First-principles data

a-Al2O3 slab with 7.2 surface OH per nm², reaction [C2H5O]* + Mo(PhEt)2 → [C2H5O]Mo(PhEt)* + PhEt (Mo(PhEt)2 = bis(ethylbenzene)molybdenum) at a full inhibitor layer of ethanol (bound by EtOH + OH* → C2H5O* + H2O; 5.4 per nm²), less one molecule per cell,, 1.11 nm² surface unit cell by optB88-vdW//r²SCAN+rVV10 (remark: not checked against measurements; one patch of a glass that a learned potential made; the separated products may be too high; the slab has a lower form) => ΔE_rxn (separated reactants → separated products) 1.90 eV
w-Al0.75Sc0.25N:Ga with Ga at 8.33% of cation sites, film orientation (0001), -1% biaxial strain, Al32Sc12Ga4N48 simulation cell, one quasi-random structure by r²SCAN+rVV10 (remark: not checked against measurements) => unit-cell edge length a 3.191 Å, c-axis length 5.075 Å
fragmentation pathway [InH(NH2)2]⁺ → In(NH2)2 + [H]⁺ (gas phase) by ωB97M-V//ωB97X-D3(BJ) (remark: not checked against measurements) => ΔE of dissociation at 0 K 8.10 eV
V_O with added S near the a-Al2O3/a-InGaZnO4 interface, 0.7 Å from interface 2 on the amorphous InGaZnO4 side by hybrid DFT (HSE06) (remark: one site in one model; the glass itself may hold the carrier; includes a wider rearrangement of the stack; an unsure charge correction; this method missed its lab check) => (+4/0) charge transition level above the VBM of amorphous InGaZnO4 1.95 eV
amorphous 4:2:3 indium-gallium-zinc oxide, Ga atom (bonded to 4 O and 1 H; to 5 O without the defect; 1.98 Å from the defect) at an O vacancy holding one H (charge +1; as H on metal; the missing O was bonded to 2 In and 2 Ga; nearest metals Ga at 1.8 Å, Ga at 2.1 Å, In at 2.5 Å, In at 2.5 Å and Zn at 3.2 Å) by HSE06 on r²SCAN geometries (remark: such values missed their lab check; a learned potential made the glass) => C_Q (e²qQ/h) of ⁷¹Ga 22.8 MHz
As–Mo pair (neutral atoms, isolated), lowest state found, V(r)/(Z_1Z_2e²/4πε_0r) by scalar-relativistic r²SCAN (remark: not checked against measurements) => screening function at r = 1.3 Å 0.00284, screening function at r = 1.4 Å 0.00192, screening function at r = 1.5 Å 0.00122, screening function at r = 1.6 Å 0.000720, screening function at r = 1.8 Å 0.000106, screening function at r = 2 Å -0.000178
the gas-phase ligand exchange MoCl5 + Zn(C2H5)2 → Mo(C2H5)Cl4 + Zn(C2H5)Cl by ωB97M-V//ωB97X-D3(BJ) (remark: not checked against measurements) => 298 K reaction enthalpy -111.1 kJ mol⁻¹, ΔG_rxn (100 °C, 1 bar) -106.9 kJ mol⁻¹, ΔG_rxn (200 °C, 1 bar) -106.1 kJ mol⁻¹, ΔG_rxn (300 °C, 1 bar) -105.4 kJ mol⁻¹, ΔG_rxn (400 °C, 1 bar) -104.8 kJ mol⁻¹
clean cobalt (0001) surface, ordered monolayer of the carboxylic acid C7H6O2 (R-COOH → RCOO* + ½ H2, R = phenyl), 3.17 molecules/nm², 1 per cell by r²SCAN+rVV10 on rev-vdW-DF2 geometries (remark: not checked against measurements; uncertain by about 0.2 μB) => change in the ferromagnetic slab's spin magnetic moment on monolayer formation 0.5 μB per molecule
gallium(III) antimonide-I, point defect Na_{i}, using elemental reference phases for the atomic chemical potentials by hybrid DFT (HSE06) (remark: an unsure finite-size correction; a lower state may be missing; not checked against measurements) => midgap formation energy 0.31 eV, ground-state defect charge for EF − EV = Eg/2 1 e, charge-state +1 formation energy (EF at the VB maximum) -0.13 eV
low-density a-InGaZnO4 model with ρ = 4.75 g·cm⁻³, In atom (bonded to 5 O; 3.54 Å from the defect) at interstitial H (charge -1; as H on metal; nearest metals Ga at 1.5 Å, In at 3.0 Å, Ga at 3.2 Å, Ga at 3.4 Å and Ga at 3.5 Å) by LAK on r²SCAN geometries (remark: such values missed their lab check, which had only other elements; a learned potential made the glass; usually not the lowest form at this charge) => ¹¹⁵In quadrupole coupling C_Q (eQV_zz/h) 116 MHz
B/P co-doped amorphous silica (3 B and 2 P per 14 Si, Si28B6P4O75 supercell), reaction P-O + HF → P-F + H-O of one molecule with one P-O bond, attack on P in one PO4 unit, breaking a representative 1.56 Å bond to the O that bridges 1 P and 1 Si at 151° by transition-state theory on r²SCAN+rVV10 (remark: not checked against measurements; the glass is a bond-switching model; other bonds change too; may be several orders of magnitude too high; the highest of 3 saddles; the H passes by way of another atom; a higher saddle may lie on the way; no tunnelling or back reaction) => decadic logarithm of the rate coefficient in s⁻¹ for a molecule in the site neighbouring the bond at 25 °C -11.4, reaction rate per bond at 25 °C in equilibrium with a gas reservoir at 1 bar (log10 of the value in s⁻¹) -11.4
α-cristobalite SiO2(101) with 4.9 single silanols per nm², band of the Si-O stretch of OH bonded to Si (mixed with the motion of the slab's own bonds; bend of OH bonded to Si; 3 modes per cell) at the reacting site after the step Hf-O-H* + HfCl4 → Hf-O-HfCl3* + HCl (earlier: HfCl4 binds at O-H and loses Cl as HCl, then H2O replaces the grafted group's Cl with OH, releasing HCl (three times)), 1.6 nm² cell by rev-vdW-DF2 (remark: such values missed their lab check in r2SCAN+rVV10; the product may have lower forms) => intensity-weighted band center in the harmonic approximation 944 1/cm
tetragonal (P42/nmc) HfO2 with La on 9.38% of the cation sites and P on 9.38% of the cation sites, stress-free, one quasi-random Hf26La3P3O64 cell by r²SCAN+rVV10 (remark: not checked against measurements; the tetragonal cell is distorted, and is tetragonal only on average) => smallest pseudocubic lattice constant 5.125 Å, intermediate pseudocubic lattice parameter 5.132 Å, longest pseudocubic lattice parameter 5.204 Å
Mo [Im-3m], jump of one solute V atom into a neighboring Mo vacancy, 2.73 Å jump with fractional vector 0.5, 0.5, 0.5 by RPBE + a wind-force scattering model (remark: the same calculation in r2SCAN missed its lab check; its sign is often wrong in transition metals) => electron-wind parameter K = ρZ_wind for I ∥ jump vector, counted negative when the wind drives the atom along the electron flow 82 μΩ·cm
gaseous MoO(NH2), name: amidooxomolybdenum by ωB97M-V without VV10//ωB97X-D3(BJ) (remark: not checked against measurements) => isotropic static electronic polarizability 9.18 Å3
Ge–Kr pair (neutral atoms, isolated), lowest state found, referenced to the free atoms by scalar-relativistic LDA (remark: not checked against measurements) => pair interaction energy at an interatomic distance of 1.2 Å 60.77 eV, pair interaction energy at an interatomic distance of 1.3 Å 40.93 eV, pair interaction energy at an interatomic distance of 1.4 Å 27.54 eV, pair interaction energy at an interatomic distance of 1.5 Å 18.48 eV, pair interaction energy at an interatomic distance of 1.6 Å 12.35 eV, pair interaction energy at an interatomic distance of 1.8 Å 5.385 eV